Calculated properties

formula  symmetry  case  method  remark  result
monoclinic ZrO2  P2_1/c  Sc-F pair (Sc_{Zr}–F_{O}), charge +1, spin 1/2, on the O site with 3 Zr at a mean 2.09 Å, about C1 symmetry, nucleus: Zr with 7 O at 2.05 to 2.24 Å, 2.19 Å from the atom with the most spin  HSE06 hybrid DFT  -  ⁹¹Zr quadrupole coupling constant CQ -26.2 MHz; quadrupolar asymmetry parameter ηQ 0.13; Voronoi spin population of the atom -0.013 electrons; local s-channel spin population (PAW-sphere projection) -0.003 electrons; p contribution to the site's PAW-sphere spin magnetisation -0.001 electrons; atomic d spin population ρd (PAW sphere) -0.010 electrons
a-SiO2 (1 OH per 6 Si, Si36O75H6 supercell)  -  reaction Si-O + H2S → Si-SH + H-O of one molecule with one Si-O bond, for the bond that gave the lowest TS in the search  PBE0-D3(BJ) on r²SCAN+rVV10 geometries  barely checked against measurements; the glass is a bond-switching model; probably about 0.2 eV too low, to judge by coupled cluster on molecules  reaction barrier measured from the molecule's most stable state beside the bond 1.38 eV
a-Ga-Zn-O (cation ratio Ga:Zn = 1:5)  -  O atom (bonded to 4 Zn; 2.59 Å from the defect) at an O vacancy holding two H (charge 0; as two H on metals; the missing O was bonded to 4 Zn; nearest metals Zn at 1.6 Å, Zn at 2.1 Å, Zn at 2.1 Å, Zn at 2.7 Å and Zn at 3.5 Å)  r2SCAN meta-GGA  not checked against measurements; a learned potential made the glass; includes a lasting rearrangement of the glass; with the core hole its sign may differ  O 1s BE shift (initial state only) vs. mean O BE of the defect-free film 0.06 eV; initial-state contribution to the O 1s binding energy shift, referenced to the same atom with no defect present -0.07 eV
clean (100) surface of copper  -  Cl atom (bonded to 4 Cu of the surface) of adsorbed atomic Cl, adsorption density 0.99 nm⁻²  PBEsol ΔSCF on r²SCAN+rVV10 geometries  not checked against measurements  Cl 2p3/2 BE shift (after adding the work function of the surface without adsorbates, reference: Cl attached to H in HCl vapor) -3.96 eV
CH3O/Mo(110) with 2.3 acac nm⁻² preadsorbed  -  1.75 nm² cell, acac: acetylacetonate  RPBE//rev-vdW-DF2  the same calculation in rev-vdW-DF2 missed its lab check on clean surfaces; the layer has a lower arrangement that the search missed  ΔE_form with CH4, H2O and H2 gases as the energy reference 0.75 eV
amorphous Ga-Zn oxide (Ga:Zn = 5:1)  -  H atom (neighbours Ga at 1.54 Å (which has 3 O); nearest O at 2.61 and 2.86 Å) at an O vacancy holding one H (charge -1; as H on metal; the missing O was bonded to 3 Ga; nearest metals Ga at 1.8 Å, Ga at 1.8 Å, Ga at 1.9 Å, Zn at 3.6 Å and Ga at 3.6 Å)  LAK on r²SCAN geometries  such values missed their lab check, which had only other elements; a learned potential made the glass; metals trap two of the electrons  ²H quadrupole coupling C_Q (eQV_zz/h) 0.083 MHz; ηQ 0.09
Si2H6 on NiSi(111) with mixed Ni/Si termination and a Me-amd precoverage of 1.9 per nm²  -  1.54 nm² cell, Me-amd: N,N'-dimethylacetamidinate  RPBE//rev-vdW-DF2  the same calculation in rev-vdW-DF2 missed its lab check on clean surfaces; an adsorbed state may be short-lived; the search may have missed a lower arrangement of the layer; the clean surface's cell may differ in width; it binds differently on the clean surface  adsorption energy difference from the bare surface (positive if weaker) 0.36 eV
fluorinated monoclinic HfO2(001), with 7.6 bridging F per nm², after replacing 2.8 O per nm² by 2 F each  -  reaction O(surface) + F2(g) → 2 F(surface) + 1/2 O2(g), 1.05 nm² cell  r²SCAN+rVV10  not checked against measurements; a rebuilt layer, which a real surface needn't reach; the starting surface has a lower form  coverage-averaged reaction energy, 0 → this coverage -5.04 eV
amorphous In-Ga oxide (In:Ga = 1:1)  -  Ga atom (bonded to 4 O; 3.25 Å from the defect) at interstitial H (charge -1; as a hydroxyl; nearest metals In at 2.4 Å, Ga at 2.4 Å, Ga at 2.5 Å, Ga at 2.8 Å and Ga at 3.1 Å)  r2SCAN meta-GGA  not checked against measurements; a learned potential made the glass; it may ionize in a larger cell; metals trap two of the electrons, and in HSE06 such forms are almost never as stable as charge +1; without the cell's charged background, about 0.2 eV higher per unit of positive charge; with the core hole its sign may differ  Ga 1s BE shift (initial state only) vs. mean Ga BE of the defect-free film 0.28 eV; initial-state contribution to the Ga 1s binding energy shift, referenced to the same atom with no defect present -0.31 eV
amorphous phase of In-Ga-Zn-O with 2:1:2 cation stoichiometry  -  O atom (neighbours Ga at 1.85 Å (which has 4 O), Zn at 2.04 Å (4 O), In at 2.07 Å (5 O); 1.38 Å from the defect) at an O vacancy (charge +2; the missing O was bonded to 2 In and 1 Ga; nearest metals Ga at 2.0 Å, In at 2.4 Å, In at 2.4 Å, Zn at 3.1 Å and Ga at 3.3 Å)  r²SCAN ΔSCF  not checked against measurements; a learned potential made the glass; without the cell's charged background, about 0.2 eV higher per unit of positive charge  O 1s chemical shift in binding energy, referenced to the average of all O sites in the defect-free film 0.92 eV
hydroxylated α-Al2O3(0001) with a bridging OH density of 15.3 nm⁻²  -  band of the skeletal bend at C bonded to three C and Ru (the lower in wavenumber of 2 such; one mode per cell) at the reacting site after the step O-H* + Ru(EtCp)2 → O-Ru(EtCp)* + EtCpH, 1.4 nm² surface cell  r²SCAN+rVV10  such values missed their lab check in r2SCAN+rVV10; the product may have lower forms  harmonic wavenumber 591 1/cm
vapor-phase conversion of ReF6 and SiCl4 into ReClF5 and SiCl3F by exchange of ligands  -  -  transition-state theory with Eckart tunneling on PW6B95-D3(BJ)//ωB97X-D3(BJ)  not checked against measurements; strong spin-orbit coupling is left out  log10 of the high-pressure-limit rate constant (cm³ molecule⁻¹ s⁻¹) at 100 °C -31.2; log10 of the high-pressure-limit rate constant (cm³ molecule⁻¹ s⁻¹) at 200 °C -27.8; log10 of the high-pressure-limit rate constant (cm³ molecule⁻¹ s⁻¹) at 300 °C -25.5; log10 of the high-pressure-limit rate constant (cm³ molecule⁻¹ s⁻¹) at 400 °C -23.9
glassy LaAlO3  -  one Ar atom  transition-state theory on r²SCAN on r²SCAN+rVV10 geometries  not checked against measurements; a learned potential made the glass; uncertain by an order of magnitude or more; a real film may be far more permeable; in some cells one of the path's saddles is unconfirmed, so the barrier may be too low  decadic logarithm of the gas permeability coefficient in mol/(m s Pa), low-concentration limit, 25 °C, median of 5 model cells -75.9; decadic logarithm of the gas permeability coefficient in mol/(m s Pa), low-concentration limit, 200 °C, median of 5 model cells -53.2; decadic logarithm of the gas permeability coefficient in mol/(m s Pa), low-concentration limit, 400 °C, median of 5 model cells -41.7
gas-phase abstraction Ru(C2H5)Cp(CO)2 + O → Ru(CH3CH)Cp(CO)2 + OH  -  -  PBE0-D3(BJ) on a saddle from the learned potential OrbMol-v2  not checked against measurements; DFT didn't confirm this saddle  transition-state electronic energy relative to the separated reactants, triplet path, step 2 of 2 -37.6 kJ/mol
Sb substituting for Si at the tetragonal WSi2(110)/N-terminated TiN(111) coincidence interface  -  substituting for Si 1.9 Å from the interface plane, one solute atom per 0.71 nm², matched at 4:9 surface cells, rotated by 0.2°, TiN strained by 1.2% and 0.4%  r2SCAN meta-GGA  not checked against measurements; an idealized interface, with no sites tried inside the TiN  E_seg relative to a substitutional site in bulk WSi2 (negative if bound) -0.75 eV
(100) surface of silicon, initially bare with p(2×2) buckled dimers, after addition of 10.2 chlorine atoms per square nanometer  -  one impact of a neutral 25 eV Kr atom, perpendicular incidence, target point 0.1 Å from the highest Si, line 1.85 Å from Cl lying 1.0 Å above the top and 0.10 Å from Si lying at the top, substrate at 0 K, snapshot at the projectile's force maximum  r²SCAN molecular dynamics  one trajectory, not a mean  force acting on the projectile 25.4 eV/Å; separation between the projectile and its nearest Si neighbour 1.81 Å; signed depth of the projectile from the uppermost host atom (positive downward) -1.58 Å; instantaneous projectile kinetic energy 5.54 eV
anatase (TiO2)  -  Y on the Ti site (Y_{Ti}), total magnetization (μB): 1 for q = 0, 0 for q = -1  HISS  the same atoms are lower as another defect; such barriers missed their lab check, and real ones can be far lower  classical electron capture barrier at charge 0 from the configuration coordinate diagram 0.25 eV; Marcus barrier height for electron trapping at the defect with charge 0 0.21 eV
pristine InP(110) surface  -  etch step *PH2 + *PH → *P + PH3(g) (PH3 forming from PH2 and a neighbouring PH; once the site has reacted with 3 HCl), 1.47 nm² supercell  r²SCAN+rVV10  the initial surface may have a lower form; the reference surface relaxed to a lower form  ZPE correction to the reaction energy toward the non-interacting products -0.06 eV
hydroxylated α-cristobalite SiO2(101) (single silanols, 4.9 OH/nm²)  -  band of the Hf-Cl stretch of Cl bonded to Hf (2 modes per cell) at the reacting site after the step O-HfCl3* + H2O2 → O-HfCl2(OOH)* + HCl (earlier: HfCl4 binds at O-H and loses Cl as HCl), 1.6 nm² surface cell  DFT (PBEsol)  not checked against measurements; the product may have lower forms; less sure, as it couples to atoms that were held; rough, from few k-points  integrated IR absorption intensity per cell, summed over both in-plane polarisations 70 km/mol
single Cl atom inserted into amorphous W4N  -  in one cell, at the most stable site, with nearby atoms W 2.41, W 2.44, W 2.46, W 2.54, N 2.76, W 2.91, W 2.94 Å away  r2SCAN meta-GGA  a most stable site has a host atom moved to another place, and a lower one may have been missed; a learned potential made the glass  q_Bader(Cl) -0.77 e; estimated chlorine partial volume v_Cl 14.2 Å3; Δr_max over all host atoms (found for N) 2.85 Å
short-circuited MIM structure (insulator: wurtzite AlN(0001), electrodes: CoAl(110))  -  8 cation planes thick, CsCl-type CoAl strained to fit the film, abrupt single-domain model, polarized from bottom to top, with one N vacancy in the outermost layer at the bottom interface, one per 42 Å², neutral cell  RPBE on r²SCAN+rVV10 geometries  not checked against measurements  defect formation energy of the vacancy (chemical potential from N2 at 0 K, no correction applied) 2.28 eV
amorphous phase of In-Ga-Zn-O with 1:4:1 cation stoichiometry  -  Ga atom (neighbours O at 1.93, 1.99, 2.03 and 2.05 Å; H at 1.82 Å; nearest metal Ga at 2.97 Å; 1.67 Å from the defect) at an O vacancy holding one H (charge 0; as H on metal; the missing O was bonded to 2 Ga; nearest metals Ga at 1.7 Å, Ga at 2.1 Å, Ga at 2.7 Å, Zn at 2.8 Å and Zn at 3.1 Å)  HSE06 on r²SCAN geometries  not checked against measurements; a learned potential made the glass; it may ionize in a larger cell; this method's Ga and In couplings were 30 to 70% too small in two measured radicals; the isotropic part lacks core polarization; this form is never the stable one in HSE06  isotropic component of the ⁶⁹Ga hyperfine coupling tensor 851 MHz; smallest-magnitude principal value of the ⁶⁹Ga hyperfine tensor 813 MHz; intermediate-magnitude ⁶⁹Ga A-tensor principal component 820 MHz; gallium-69 principal hyperfine parameter A of largest magnitude 921 MHz
β-Ga2O3  C2/m  vacancy-N pair (V_{O}–N_{O}), on O bonded to 4 Ga at 2.01 Å on average and O bonded to 3 Ga at 1.87 Å on average, magnetization 1 μB per cell at charge 0 and 0 μB per cell at charge -1, not the lowest-energy form at charge 0  DD-r²SCAN  one charge is never the lowest (negative U); such values missed their lab check  structural relaxation energy of the q = 0 state from the atomic positions of the q = -1 state 1.33 eV; Huang–Rhys factor in charge state 0, starting from the geometry of charge state -1 44; accepting-mode phonon energy ħΩ for charge state 0, along the 0/-1 configuration coordinate 26 meV; structural relaxation energy of the q = -1 state from the atomic positions of the q = 0 state 1.49 eV; Huang–Rhys factor in charge state -1, starting from the geometry of charge state 0 41; accepting-mode phonon energy ħΩ for charge state -1, along the 0/-1 configuration coordinate 32 meV
2H-MoS2  -  Se-C pair (Se_{S}–C_{S}), 2H polytype, at the measured lattice, charge 0, C3v symmetry, local vibrational mode: the 2nd highest of 3  r2SCAN meta-GGA  -  fraction of the mode's kinetic energy localized on the defect's C atom 0.83; kinetic energy fraction of the mode localized on a Mo neighbor at 2.02 Å from the defect C 0.05; fraction of the mode's kinetic energy on a Mo atom 2.01 Å from the defect's C atom (larger fraction of 2 such atoms) 0.05; kinetic energy fraction of the mode localized on the smaller contributor of the 2 Mo neighbors at 2.01 Å from the defect C 0.05; angle of the mode eigenvector to the crystallographic c axis at the defect's carbon atom 1 deg
a-In-Zn-O (cation ratio In:Zn = 1:5)  -  Zn atom (bonded to 4 O; 3.29 Å from the defect) at an O vacancy holding one H (charge +1; as H on metal; the missing O was bonded to 1 In and 3 Zn; nearest metals Zn at 2.1 Å, Zn at 2.2 Å, Zn at 2.4 Å, In at 2.4 Å and Zn at 3.1 Å)  r2SCAN meta-GGA  such values missed their lab check; a learned potential made the glass  electric quadrupole interaction constant C_Q(⁶⁷Zn) 12.4 MHz; ηQ 0.43
rutile SnO2  P42/mnm  vanadium (V, which isn't a vacancy) on Sn's site, net spin 1 μB at charge +2 and 0 μB at charge +1  DD-r²SCAN  such values missed their lab check  vertical PL energy, conduction band electron captured by the defect at q = +2 1.79 eV; vertical hole photoionization energy of the defect in charge state +2 2.19 eV
threefold-coordinated Si atom with one dangling bond and three O neighbours, near the interface between SiO2 and Si(110)  -  4.3 Å into the amorphous SiO2 from interface 2, total charge 0, reaction: Si-H + HCl → Si-Cl + H2  HSE06 hybrid DFT  one path at one site in one model; not checked against measurements  backward barrier 2.56 eV
hydrogen-terminated germanium (111) with one Ge-H bond per top-layer atom  -  etch step (*Ge)GeCl3 + HCl(g) → *GeH + GeCl4(g) (HCl breaking the last Ge-Ge back bond), cell area 1.25 nm²  HSE06-D3(BJ)//r²SCAN+rVV10  its k-points omit Γ, so the gap may be too wide  computed HOMO–LUMO gap of the thin slab before the step, including surface states 1.82 eV; position of the slab's highest filled level prior to reaction, with the vacuum level set to zero -5.52 eV; slab conduction band minimum (CBM) including surface states, relative to vacuum, before reaction -3.70 eV; computed E_gap (thin slab, incl. surface states, TS) 1.22 eV; computed electronic gap of the thin product slab (surface states included, no gas-phase products present) 1.82 eV; E_HOMO of the reacted slab (E_vac = 0, any gas product removed) -4.87 eV
an extra Sb atom in amorphous Ru80P20  -  relaxed from the largest voids, mean over sites  RPBE on r²SCAN geometries  the same calculation in r2SCAN missed its lab check; a learned potential made the glass; other atoms move most in some hops; single hops understate the barrier to diffusion  lowest hopping barrier (single jump) 1.38 eV
reaction Sc(cyclo[CCHCHCHCH])(Me-amd)(Cp)* → Sc(Me-amd)(Cp)* + cyclo[CCHCHCHCH]* on Al/Sc-terminated Al3Sc(111)  -  Me-amd: N,N'-dimethylacetamidinate  harmonic transition-state theory on r²SCAN+rVV10//rev-vdW-DF2  the same calculation in rev-vdW-DF2 missed its lab check on barriers; an adsorbate's ring lies on the surface, and has nearly left its metal  log10(kf/s⁻¹) at 200 °C 6.8; log10(kf/s⁻¹) at 300 °C 7.7; log10(kf/s⁻¹) at 400 °C 8.4
Hf0.5Zr0.5O2(001) thin-film capacitor (monoclinic P21/c phase, Ir(110) electrodes, short-circuited)  -  8 cation planes thick, ordered alloy, clamped to the polar phase's lattice, twofold axis a along the polar phase's long axis, fcc Ir strained to fit the film, abrupt single-domain model  PBEsol on r²SCAN+rVV10 geometries  not checked against measurements  out-of-plane electric field strength in the film 0.0 MV/cm
BH3(a) → BH2(a) + H(a) on the Ru(0001) surface with a preadsorbed oxygen density of 11.8 atoms/nm²  -  supercell area of 1.02 nm²  r²SCAN+rVV10//rev-vdW-DF2  the same calculation in rev-vdW-DF2 missed its lab check on clean surfaces' barriers; any barrier to entering the layer is left out  TS energy vs. gas-phase reactant -1.62 eV